DFT results

Compound	Case	Functional	Remark	Activation energy relative to the separately adsorbed reactants [eV]
reaction Ru(tmm)* + O* → Ru* + CH2C(CH2)CH2O* on Ru(0001)	tmm: trimethylenemethane	RPBE//rev-vdW-DF2	the saddle is only one stage's, and another may be higher; a much lower path may exist; DFT didn't follow the whole path	1.88
the reaction MoF* + H* → Mo* + HF* on Mo(321)	-	rev-vdW-DF2	this method missed its lab check	2.21